Computed values

When Al2LaO6Y (I-42m) (+3% biaxial strain in the (001) plane) is calculated with GGA-PBE (remark: doubtful), the directionally averaged hole effective mass (harmonic mean) is 2.117 m_e.
We ran GGA-PBE on Li2BiNbO6 (R-3) (remark: doubtful) and found that its directionally averaged hole effective mass (harmonic mean) is 2.267 m_e.
When a 2D slab of Ga4In2S3Se3 (+1.5% uniaxial strain along a shortest lattice vector) is calculated with GGA-PBEsol, the directionally averaged hole effective mass (harmonic mean) is 2.576 m_e, the energy difference ΔE with respect to the unstrained lattice is 1.274 meV atom⁻¹ and the σ_2D (uniaxial, tensile positive) is 0.973 N/m.
We ran r2SCAN meta-GGA on α-germanium telluride (R3m) and found that its directionally averaged hole effective mass (harmonic mean) is 0.213 m_e. As measured, it has a hole mass of 0.3 m_e (2e+20 carriers per cm³, density-of-states).
We ran r²SCAN+D3(BJ) on SiBr4 (P21/c) and found that its directionally averaged hole effective mass (harmonic mean) is 2.548 m_e.
We ran GGA-PBE on a sheet of SrBi2O4 (-0.75% biaxial strain in its plane) and found that its directionally averaged hole effective mass (harmonic mean) is 2.411 m_e, its energy difference ΔE with respect to the unstrained lattice is 0.798 meV atom⁻¹ and its avg. in-plane σ_2D (tension > 0) is -0.567 N/m.
We ran r2SCAN meta-GGA on clausthalite (lead selenide) (at 2 GPa) and found that its directionally averaged hole effective mass (harmonic mean) is 0.120 m_e and its melting temperature T_m is 1530 K. Experimentally, PbSe (Fm-3m) at ambient pressure has a hole mass of 0.34 m_e (300 K). Experimentally, PbSe (halite, Fm-3m) at ambient pressure has a melting point of 1340 K.
We ran GGA-PBEsol on Hf3N8Si3 (R3) (+3.38% shear strain between [0001] and [1-100]) and found that its directionally averaged hole effective mass (harmonic mean) is 1.355 m_e, its energy difference ΔE with respect to the unstrained lattice is 2.926 meV atom⁻¹ and its σ_shear is 2.393 GPa.
We ran r²SCAN+D3(BJ) on ordered Sb2S1.5Se1.5 (Pm) and found that its directionally averaged hole effective mass (harmonic mean) is 0.885 m_e.
We ran GGA-PBEsol on GeHfN4Si (I212121) and found that its directionally averaged hole effective mass (harmonic mean) is 1.051 m_e.
We ran r2SCAN meta-GGA on HfLaNO2 (Pmma) (at 6 GPa) and found that its directionally averaged hole effective mass (harmonic mean) is 0.627 m_e.
When PbGeTi2O6 (I4mm) (-1% biaxial strain in the (001) plane) is calculated with GGA-PBE, the directionally averaged hole effective mass (harmonic mean) is 0.870 m_e, the energy difference ΔE with respect to the unstrained lattice is 1.544 meV atom⁻¹ and the average in-plane stress (tensile positive) is -1.773 GPa.
When RbLuO2 (R-3m) is calculated with r2SCAN meta-GGA, the directionally averaged hole effective mass (harmonic mean) is 1.017 m_e.
When Pb2S4Sn (Ama2) is calculated with GGA-PBEsol, the directionally averaged hole effective mass (harmonic mean) is 0.918 m_e.
When Y2GaAlO6 (P-6m2) is calculated with GGA-PBEsol, the directionally averaged hole effective mass (harmonic mean) is 1.152 m_e, the arithmetic mean of the Voigt and Reuss shear moduli is 79.93 GPa, the polycrystalline Young's modulus (Hill) is 208.7 GPa, the C11 is 257.1 GPa and the C12 is 122.2 GPa.
We ran r²SCAN+rVV10 on ordered Ca0.5Sr0.5HfO3 (Pmm2) (remark: doubtful) and found that its directionally averaged hole effective mass (harmonic mean) is 1.887 m_e.
When MgO2Sn (P4/nmm) is calculated with PBE+D3(BJ), the directionally averaged hole effective mass (harmonic mean) is 0.711 m_e.
We ran GGA-PBEsol on ScSe2Tl (R-3m) and found that its directionally averaged hole effective mass (harmonic mean) is 0.210 m_e.
We ran LAK on ordered Al0.5In1.5O3 (R-3) (remark: doubtful) and found that its directionally averaged hole effective mass (harmonic mean) is 1.479 m_e.
We ran GGA-PBE on Y2TaNbO8 (C2) (+1% biaxial strain in the (001) plane) and found that its directionally averaged hole effective mass (harmonic mean) is 1.869 m_e.
We ran GGA-PBE on AlNbO4 (Cmmm) (-1% biaxial strain in the (001) plane) and found that its directionally averaged hole effective mass (harmonic mean) is 1.675 m_e, its energy difference ΔE with respect to the unstrained lattice is 2.920 meV atom⁻¹ and its average in-plane stress (tensile positive) is -4.111 GPa.
We ran GGA-PBEsol on Ba2ZrTiO6 (P4/mmm) (-2% biaxial strain in the (110) plane) (remark: doubtful) and found that its directionally averaged hole effective mass (harmonic mean) is 1.277 m_e.
When cristobalite-type BPO4 (I-4) (-1% uniaxial strain along [110]) is calculated with RPBE (remark: doubtful), the directionally averaged hole effective mass (harmonic mean) is 3.786 m_e.
When In3Ga2AlP6 (P3m1) is calculated with GGA-PBEsol, the directionally averaged hole effective mass (harmonic mean) is 0.253 m_e, the arithmetic mean of the Voigt and Reuss shear moduli is 38.13 GPa, the polycrystalline Young's modulus (Hill) is 97.64 GPa, the C11 is 127.5 GPa and the C12 is 50.37 GPa.